the second intermediate state on the reaction path for Si–O bond rupture by HF in water-solvated Si(OSiH$_{3}$)F$_{2}$-OSiH$_{3}$ (cluster model for SiO$_{2}$) (3 further explicit waters, etchant at 1 mol/L, associative path; at this point: adduct) was studied in ωB97M-V/SMD//B3LYP-D4, where its Wiberg bond order between the central Si and the leaving O equals 0.44, its IAO net charge q(Si) of the central atom equals 2.03 e and its leaving-oxygen IAO charge equals -0.86 e.
Within ωB97M-V/SMD//B3LYP-D4, the third transition state in the aqueous cleavage of the Si-O bond of Si(OH)2F-OSi(OH)3 (a cluster model of SiO2) by acetic acid (3 further explicit waters, etchant at 1 mol/L, associative path; at this point: Si-O breaks) is found to have a Wiberg bond order between the central Si and the leaving O of 0.19, an IAO net charge q(Si) of the central atom of 1.98 e and a leaving-oxygen IAO charge of -0.89 e.
Within ωB97M-V/SMD//B3LYP-D4, the third intermediate in the aqueous cleavage of the Si-O bond of Si(NH2)(OH)2-OSiH3 (a cluster model of silicon oxynitride) by HF (3 further explicit waters, etchant at 1 mol/L, associative path; at this point: adduct) is found to have a Wiberg bond order between the central Si and the leaving O of 0.36, an IAO net charge q(Si) of the central atom of 1.86 e, a leaving-oxygen IAO charge of -0.83 e and a Wiberg bond index of the newly formed Si–F bond of 0.49.
Within ωB97M-V/SMD//B3LYP-D4, the second intermediate in the aqueous cleavage of the Si-O bond of Si(OH)3-OAl(OH)2(H2O) (a cluster model of a silicate of Al) by water (helped by H3PO4) (3 further explicit waters, etchant at 1 mol/L, associative path; at this point: adduct) is found to have a Wiberg bond order between the central Si and the leaving O of 0.45, an IAO net charge q(Si) of the central atom of 1.89 e and a leaving-oxygen IAO charge of -0.85 e.
Within ωB97M-V/SMD//B3LYP-D4, the first transition state in the aqueous cleavage of the Si-O bond of Si(OSiH3)(OH)2-OSiH3 (a cluster model of SiO2) by water (helped by NH4⁺) (3 further explicit waters, etchant at 1 mol/L, associative path; at this point: Si-O forms) is found to have a Wiberg bond order between the central Si and the leaving O of 0.63, an IAO net charge q(Si) of the central atom of 1.90 e, a leaving-oxygen IAO charge of -1.01 e and a Si-O Wiberg bond order (forming bond) of 0.20.
the second transition state in the aqueous cleavage of the Si-O bond of Si(OH)-O at a bridgehead of the cage Si(OSiH2O)3SiH (a cluster model of SiO2) by HF2⁻ (3 further explicit waters, etchant at 1 mol/L, associative path; at this point: Si-O breaks and H transfer) was studied in ωB97M-V/SMD//B3LYP-D4, where its Wiberg bond order between the central Si and the leaving O equals 0.34, its IAO net charge q(Si) of the central atom equals 1.92 e and its leaving-oxygen IAO charge equals -0.90 e.
the Si(CH$_{2}$NH$_{2}$)(OH)$_{2}$–OSiH$_{3}$ molecule in water (before any attack on the bond shown by the dash, its lowest tautomer has a proton moved) was studied in ωB97M-V/SMD//B3LYP-D4, where its Wiberg bond order between the central Si and the leaving O equals 0.64, its IAO net charge q(Si) of the central atom equals 1.78 e, its leaving-oxygen IAO charge equals -1.04 e, its HOMO energy equals -9.810 eV and its LUMO level (possibly a diffuse orbital) equals 0.819 eV.
the second intermediate in the aqueous cleavage of the Si-O bond of Si(OSiH3)2(OH)-OSiH3 (a cluster model of SiO2) by two HF (3 further explicit waters, etchant at 1 mol/L, its parts already together, associative path; at this point: adduct) was studied in ωB97M-V/SMD//B3LYP-D4, where its Wiberg bond order between the central Si and the leaving O equals 0.32, its IAO net charge q(Si) of the central atom equals 1.93 e, its leaving-oxygen IAO charge equals -0.85 e and its Wiberg bond index of the newly formed Si–F bond equals 0.54.
Within ωB97M-V/SMD//B3LYP-D4, the third transition state in the aqueous cleavage of the Si-O bond of Si(OH)3-OZr(OH)3 (a cluster model of a silicate of Zr) by HF2⁻ (3 further explicit waters, etchant at 1 mol/L, associative path; at this point: Si-O breaks) is found to have a Wiberg bond order between the central Si and the leaving O of 0.23, an IAO net charge q(Si) of the central atom of 1.93 e and a leaving-oxygen IAO charge of -0.85 e.
the third transition state in the aqueous cleavage of the Si-O bond of Si(OH)F2-OSiH3 (a cluster model of SiO2) by F⁻ (2 further explicit waters, etchant at 1 mol/L, associative path; at this point: Si-O breaks and 2 H transfers) was studied in ωB97M-V/SMD//B3LYP-D4, where its Wiberg bond order between the central Si and the leaving O equals 0.43, its IAO net charge q(Si) of the central atom equals 1.92 e and its leaving-oxygen IAO charge equals -0.93 e.
Within ωB97M-V/SMD//B3LYP-D4, the intermediate of the Si(OSiH$_{3}$)(OH)$_{2}$-OSiH$_{3}$ + HF reaction (SiO$_{2}$ cluster model, Si–O cleavage, in water) (no further explicit waters, etchant at 1 mol/L, associative path; at this point: adduct) is found to have a Wiberg bond order between the central Si and the leaving O of 0.70, an IAO net charge q(Si) of the central atom of 1.94 e, a leaving-oxygen IAO charge of -1.02 e and a Wiberg bond index of the newly formed Si–F bond of 0.53.
Within ωB97M-V/SMD//B3LYP-D4, the second intermediate in the aqueous cleavage of the Si-O bond of Si(OSiH3)F2-OSiH3 (a cluster model of SiO2) by water (helped by F⁻) (3 further explicit waters, etchant at 1 mol/L, associative path; at this point: adduct) is found to have a Wiberg bond order between the central Si and the leaving O of 0.65, an IAO net charge q(Si) of the central atom of 1.94 e and a leaving-oxygen IAO charge of -1.01 e.